When a single Ru adatom on Ge-substituted Cu(100) (Ge in 1/4 of the top layer) is calculated with r2SCAN+rVV10 (remark: this method missed its lab check on metal adatoms; functionals disagree on its spin; the added element's arrangement is assumed; one such structure, met by chance), the adsorption energy vs. the gas-phase atom in the incorporated or restructured geometry is -5.384 eV.

We ran r2SCAN+rVV10 on an adsorbed Cu monomer on Si(100)-(2×1) with one Cl at each end of every surface dimer (remark: this method missed its lab check on metal adatoms; may depend on the cell and k-mesh; one such structure, met by chance) and found that its adsorption energy vs. the gas-phase atom in the incorporated or restructured geometry is -2.335 eV.

We ran DFT (PBEsol) on a lone rhodium adatom at an A step on Rh(111) whose edge has silver in every second site (remark: the same calculation in r2SCAN+rVV10 missed its lab check on metal adatoms; the added element's arrangement is assumed; one such structure, met by chance) and found that its adsorption energy vs. the gas-phase atom in the incorporated or restructured geometry is -6.816 eV.

When a single Ir adatom at a B step (with a triangular microfacet), with Sn in every second site of its edge, of Ir(111) is calculated with r2SCAN+rVV10 (remark: this method missed its lab check on metal adatoms; the program warned about an electronic state; the added element's arrangement is assumed; one such structure, met by chance), the adsorption energy vs. the gas-phase atom in the incorporated or restructured geometry is -7.650 eV.

When a single Ru adatom on one layer of pseudomorphic Co on Ru(0001) is calculated with DFT (PBEsol) (remark: the same calculation in r2SCAN+rVV10 missed its lab check on metal adatoms; functionals disagree on its spin; the added element's arrangement is assumed; one such structure, met by chance), the adsorption energy vs. the gas-phase atom in the incorporated or restructured geometry is -6.744 eV.